Simulation summary

* Ca15Mg6Sb4As2S12 (P3), (0001) surface: r2SCAN+rVV10 (remark: may be polar) specific surface energy 0.82 J/m²
* Ba4Cu3O6(CO3) (Imm2): r2SCAN+U calculated bandgap 0.98 eV
* B<sub>7</sub>C<sub>2</sub>N<sub>7</sub> (Cm): r2SCAN mass density 2.20 g/cc, signed distance to the hull of all other phases (positive above) 44 meV per atom, crystal binding energy relative to isolated atoms 6.92 eV atom⁻¹
* Al<sub>3</sub>BeFe<sub>2</sub> (Fd-3m): r2SCAN cell volume per atom 12.5 Å3/atom
* RhLaPO (P4/nmm): r2SCAN (remark: the magnetic order is undecided) highest magnetic moment on any atom 0.29 Bohr magnetons, magnetisation μ<sub>0M</sub> 0.06 T, magnitude of the spin polarisation P at the Fermi energy 32 %, energy by which FM order is favored over the best competing order 0.0 meV per magnetic atom
* Al<sub>2</sub>SiSe (I-42d): HSE06 cell volume per atom 23.4 Å3/atom
* NiRu3Os6Cu6Zn2H2 (P3m1): r2SCAN ΔE<sub>f</sub> 0.02 eV atom⁻¹
* Cs<sub>2</sub>GaNH<sub>2</sub>F<sub>4</sub> (P2<sub>1</sub>): HSE06 ΔE<sub>f</sub> -1.99 eV atom⁻¹
* Ni<sub>11</sub>Mg<sub>6</sub>CuO<sub>18</sub> (P1): r2SCAN+U cell volume per atom 9.2 Å3/atom
* Ga<sub>2</sub>PtTa<sub>3</sub>C (Fd-3m): r2SCAN shear elastic modulus 134 GPa, tensile modulus 336 GPa
* MgLa<sub>3</sub>LiO<sub>6</sub> (R-3c): HSE06 calculated bandgap 5.28 eV
* GaSc<sub>31</sub>Se<sub>32</sub>S<sub>16</sub> (C2/m): r2SCANh ΔE<sub>f</sub> -2.04 eV atom⁻¹
* AlAgSiTe<sub>4</sub> (I-4), (100)-oriented surface, slab: large: the study of adsorption in HSE06 (starting from r2SCAN+rVV10's structures) (remark: at this coverage) HSE06 ΔE<sub>ads</sub>(H) -1.03 eV
* PtBi<sub>3</sub>Ge<sub>2</sub>O<sub>11</sub> (Pc): r2SCAN ΔE<sub>f</sub> -1.35 eV atom⁻¹
* Mg2PdAu5Zn2Al2 (P-3m1), (11-20) surface, slab: large: BEEF-vdW, on RPBE's structures adsorption energy ΔE_H calculated with the BEEF-vdW functional 0.11 eV, adsorption energy ΔE<sub>ads</sub> of CO calculated with the BEEF-vdW functional -0.40 eV, BEEF-vdW adsorption energy difference E<sub>ads</sub>(H) − E<sub>ads</sub>(CO) 0.51 eV
* WPd8 (I4/mmm): r2SCAN ΔE<sub>f</sub> -0.11 eV atom⁻¹